Within HSE06 hybrid DFT, near-interface Zn_Hf in an a-HfO2/a-InGa3Zn2O8 stack (at a depth of 0.1 Å in amorphous InGa3Zn2O8 from interface 1, 6-fold coordinated by O) (remark: one site in one model) is found to have a net spin magnetic moment in charge state +1 of 1 μ_B, a Zn–O bond length, the shortest bond of the Zn atom, in charge state +1 of 2.010 Å, a net atomic charge on the Zn atom from IAO population analysis, charge state +1 of 1.50 e and a maximum on-site spin moment from Hirshfeld partitioning, on O, charge state +1 of 0.56 μ_B.
Rh(CO)2 adsorbed on Rh(100) was studied in rev-vdW-DF2, where its Bader charge on the adsorbate (net) equals -0.33 e, its ΔΦ (after minus before adsorption) at one adsorbate per 1.16 nm² equals 0.30 eV and its highest adsorbate normal-mode frequency (harmonic approximation) equals 1836 1/cm.
Within r2SCAN on HSE06 geometries, the Nb–O complex (Nb_Zr–O_i) in monoclinic zirconia [P2_1/c, No. 14] (charge -2, spin 1/2, about C1 symmetry, nucleus: O with 2 Zr at 2.05 to 2.08 Å and 1 Nb at 2.14 Å, 2.14 Å from the atom with the most spin) (remark: in a test radical the isotropic part was over 25% off the all-electron value) is found to have a ¹⁷O isotropic hyperfine coupling constant of -0.51 MHz and an anisotropic part b of the ¹⁷O hyperfine interaction (A∥ = a_iso + 2b) of -2.36 MHz.
An O atom (bonded to 3 Al at 1.79 to 1.94 Å; 4.3 Å from the defect's centre; 4.4 Å into the amorphous Al2O3 from the other interface) at an O vacancy (charge +2; 3.3 Å into the amorphous Al2O3 from the interface) in a stack of amorphous Al2O3 on an amorphous In3GaZn2O8 substrate was studied in HSE06 hybrid DFT (remark: one small model of the interface; includes a wider rearrangement of the stack), where its ground-state O partial charge from intrinsic atomic orbitals equals -0.88 e.
Within r2SCAN+rVV10, a slab model of the antipolar orthorhombic Pbca Hf0.5Zr0.5O2 (001) surface (free-standing, 6 cation layers) (indexed on a 10.0 × 5.2 × 5.1 Å cell, Hf and Zr in alternate planes, bare, doped with 2 N for O and 1 O vacancy per 53 Å² cell, dopants in the middle layers) (remark: not checked against measurements; the doped film is only metastable; includes a lasting rearrangement of the host; the k-mesh can miss a band edge) is found to have an ionisation energy on the higher-vacuum-level side of 7.09 eV, an IE (lower-E_vac face) of 6.61 eV, a depth of the conduction band minimum below the higher of the two surface vacuum levels of 3.51 eV, a lower-vacuum-level-side electron affinity of 3.03 eV and a theoretical energy band gap (counting any surface states) of 3.6 eV.
Within transition-state theory with Eckart tunneling on ωB97M-V//ωB97X-D3(BJ), the gas-phase formation of Ti(CH3)(OOH)Cl2 and HCl from Ti(CH3)Cl3 and H2O2 by protonolysis (remark: this method missed its lab check on rates) is found to have a log10(k∞/k_coll) at 100 °C of -8.8, a log10(k∞/k_coll) at 200 °C of -8.1, a log10(k∞/k_coll) at 300 °C of -7.6 and a log10(k∞/k_coll) at 400 °C of -7.3.
Within rev-vdW-DF2//r2SCAN+rVV10, the reaction O-H* + O-BCl2* → (O)2BCl* + HCl (later ligand exchange; following O-H* + BCl3 → O-BCl2* + HCl; the grafted B is bonded to two O of the surface) on hydroxylated monoclinic HfO2(001) surface bearing 7.6 bridging OH per nm² (simulation box cross-sectional area: 1.06 nm2) (remark: r2SCAN+rVV10 missed its lab check on barriers; a lower path may exist; the path ends above the lowest product, and the step's own rise may be far lower; the products lie above the transition state; the saddle covers only part of the step) is found to have an effective barrier with desorption included (largest climb from any state to a later one along the reaction path) of 1.56 eV.
Within r2SCAN+rVV10, the reaction Ge-S + HBr → Ge-Br + H-S of one molecule with one Ge-S bond in amorphous GeS2 (at one 2.22 Å bond picked as typical, with the attacked Ge bonded to 4 S, and the leaving S to 2 Ge at an angle of 106° to the bond) (remark: a learned potential made the glass; the highest of 2 saddles) is found to have a ZPE(TS) − ZPE(free gas) − ZPE(empty glass) of 0.03 eV.
the aqueous cleavage of the Si-N bond of Si(NH2)2F-NHSiH3 (a cluster model of silicon nitride) by H2PO4⁻ (3 further explicit waters, etchant at 1 mol/L, associative path) was studied in PBE0-D3(BJ)/SMD//B3LYP-D4 (remark: this method missed its lab check; no saddle was found, so a constrained structure stands in for it), where its relative Gibbs energy of TS3 (Si-N scission, 25 °C, separated reactants = 0) equals 15.8 kJ mol⁻¹.
A Ga atom (bonded to 4 O; 3.33 Å from the defect) at an O vacancy holding one H (charge -1; as H on metal; the missing O was bonded to 4 Ga; nearest metals Ga at 1.4 Å, Ga at 1.8 Å, Ga at 2.3 Å, Ga at 2.5 Å and Ga at 3.3 Å) in amorphous In-Ga-O with In:Ga = 1:5 was studied in LAK on r2SCAN geometries (remark: such values missed their lab check; a learned potential made the glass; it may ionize in a larger cell; metals trap two of the electrons, and in HSE06 such forms are almost never as stable as charge +1), where its nuclear quadrupole coupling constant C_Q of ⁷¹Ga equals 25.5 MHz.
Within r2SCAN+rVV10, single Sc atom on unsupported 1H-phase WS2 monolayer with a pore left by removing one W and its full shell of six S (at the energy maximum along the penetration reaction coordinate) is found to have a magnitude of z relative to the sheet midplane of 0.00 Å, a Sc Bader charge of 1.58 e, a m_Hirshfeld(Sc) of 0.38 μ_B, a total spin magnetic moment of 3 μ_B, a closest Sc–W distance of 3.05 Å and a distortion energy of the sheet of 0.53 eV.
the Al-terminated NiAl(100) surface with one Al atom at 5.7 Å depth replaced by Cu was studied in rev-vdW-DF2 (remark: this method missed its lab check on pure metals; the clean slab may be magnetic), where its E_f(Cu_Al) with respect to solid Cu and Al equals 1.07 eV.
Within r2SCAN meta-GGA, an O atom (bonded to 1 In, 1 Ga and 1 Zn at 1.82 to 2.10 Å) in amorphous In-Ga-Zn oxide (In:Ga:Zn = 1:4:1) (defect-free, quenched sample 7) (remark: such values missed their lab check; a learned potential made the glass) is found to have a ¹⁷O quadrupole coupling constant (C_Q) of 5.71 MHz and an asymmetry parameter η of the electric field gradient tensor of 0.36.
Within ωB97M-V/SMD//B3LYP-D4, the oxidation of the Ge–Si bond in SiGe (modeled as a Ge(OH)3-SiH3 cluster) by H2O2 together with F⁻ in aqueous solution (nonconcerted oxidation, 3 additional explicit H₂O, 1 M preformed etchant complex) (remark: this method missed its lab check) is found to have a Gibbs free energy of the reactant complex relative to the separated reactants at 25 °C of 10.5 kJ mol⁻¹, a Gibbs free energy of the first transition state (Si-F bond formation) relative to the separated reactants at 25 °C of 35.9 kJ mol⁻¹, a Gibbs energy at 25 °C of intermediate 1 (bond not yet cleaved) with respect to the infinitely separated reactants of 16.0 kJ mol⁻¹, a Gibbs free energy of TS2 (Ge–Si bond cleavage) relative to the separated reactants at 25 °C of 28.2 kJ mol⁻¹, a G_IM2 − ΣG(isolated reactants) at 25 °C (bond-cleaved intermediate with the vacated site unoccupied) of -26.4 kJ mol⁻¹ and a ΔG‡ of TS3 for Si–O formation with H transfer at 25 °C, measured from the separated reactants of -11.0 kJ mol⁻¹.
An O atom (bonded to 2 Ga and 1 Zn; 2.63 Å from the defect) at an O vacancy with one H 2.5 Å away (charge -1; as H on metal; the missing O was bonded to 2 Ga and 2 Zn; the metals nearest to the vacant site are Zn at 1.6 Å, Ga at 2.1 Å, Ga at 2.2 Å, Zn at 2.4 Å and Ga at 3.6 Å) in amorphous Ga-Zn-O with Ga:Zn = 2:1 was studied in LAK on r2SCAN geometries (remark: such values missed their lab check; a learned potential made the glass; metals trap two of the electrons), where its ¹⁷O quadrupole coupling constant (C_Q) equals 4.33 MHz.
Within rev-vdW-DF2, migration of the O atom deeper into Mo3Si at its Si-terminated (110) surface (10.3 oxygen adatoms per square nanometer (7 per cell), all left on the surface but the most weakly bound, which moves from its best surface site to its best buried site no deeper than 2.15 Å) (remark: not checked against measurements) is found to have an overall energy barrier without zero-point correction of 2.03 eV, a ZPE(TS) − ZPE(IS) of -0.01 eV and a prefactor of the rate constant at 300 °C of 6e+12 s⁻¹.
An unsupported (101) film with a thickness of 1.13 nm, made of ditungsten nitride (W2N) [I4_1/amd, No. 141] (T = 300 K, J ∥ [1-1-1], thickness 18 atomic layers, W outermost on both faces, cuts 0.94 Å above the N/W layer beneath) was studied in RPBE on rescaled r2SCAN geometries (remark: not checked against measurements; functionals differ widely on its moments), where its ballistic conductance per unit width G/W equals 6.10 G₀/nm, its ballistic conductance per unit area equals 0.414 ×10¹⁵ S/m², its ballistic conductance per area normalized to the bulk value equals 0.507, its fraction of bulk conductivity at the same constant scattering time equals 0.263 and its percentage of ballistic conductance carried by majority-spin electrons equals 50 %.
Within HISS, interstitial O atom in the vicinity of the a-Al2O3/a-InGaZnO4 interface (interface 2, 0.5 Å into a-InGaZnO4, charge +2: bonded to 1 O + 1 Zn, charge -2: bonded to 1 Al + 2 In + 1 Zn) (remark: one site in one model; not converged with the cell's size; the same calculation in HSE06 missed its lab check) is found to have a disproportionation energy U_eff for 2 D^q → D^(q+1) + D^(q−1), q = +1 of 1.00 eV.
The band of the symmetric C-H stretch of CH3 bonded to C (2 modes per cell) at the reacting site after the step O-H* + Hf(MeCp)2Me(OMe) → O-Hf(MeCp)2Me* + MeOH on α-cristobalite SiO2(101) surface with 4.9 single silanol groups per nm² (computational cell 1.6 nm² in area) was studied in DFT (PBEsol) (remark: not checked against measurements; the product may have lower forms; rough, from few k-points), where its in-plane infrared intensity Ix + Iy per cell equals 33 km/mol.
Within r2SCAN+rVV10, EtOH adsorbed on bare amorphous Al2O3 (molecularly adsorbed at 0.90 per nm²) (remark: not checked against measurements; one small patch, and a learned potential made the glass; at best metastable, as a reacted form is lower in r2SCAN+rVV10) is found to have a binding energy to the surface (negative if bound) of -1.58 eV.
Within r2SCAN+rVV10 with HSE06 band edges, Ru substituting for Zn (RuZn) in ordered Mg0.5Zn0.5Se [P-4m2, No. 115] (alloy with ordered site occupancies) (remark: such peaks were too low in GaN) is found to have a free-to-bound emission peak (radiative hole capture, initial q = -1) of 2.10 eV.
Within LAK on r2SCAN geometries, an O atom (bonded to 4 Zn; 3.48 Å from the defect) at interstitial H (charge +1; as a hydroxyl; nearest metals Zn at 2.2 Å, Zn at 2.5 Å, In at 2.7 Å, In at 2.8 Å and Zn at 2.8 Å) in amorphous In-Zn-O with In:Zn = 1:3 (remark: such values missed their lab check; a learned potential made the glass) is found to have a ¹⁷O quadrupole coupling constant (C_Q) of 1.27 MHz.
Within HSE06 on r2SCAN+rVV10 geometries, wz-GaN:Ca,Nb with 33.3% Ca and 16.7% Nb as percentages of all cation sites (zero stress, single Ga24Ca16Nb8N48 SQS, homogeneous polarization switching via the nonpolar h-BN-like phase) (remark: not checked against measurements) is found to have an energy barrier for polarization reversal of 129.9 meV per formula unit.
Within r2SCAN meta-GGA, an O atom (bonded to 3 In and 1 Ga; 2.67 Å from the defect) at an O vacancy holding one H (charge +1; as H on metal; the missing O was bonded to 2 In and 1 Ga; nearest metals In at 1.9 Å, Ga at 2.0 Å, In at 2.5 Å, In at 3.4 Å and In at 3.4 Å) in amorphous In-Ga-O with In:Ga = 2:1 (remark: such values missed their lab check; a learned potential made the glass) is found to have a ¹⁷O quadrupole coupling constant (C_Q) of 2.37 MHz and an asymmetry parameter η of the electric field gradient tensor of 0.33.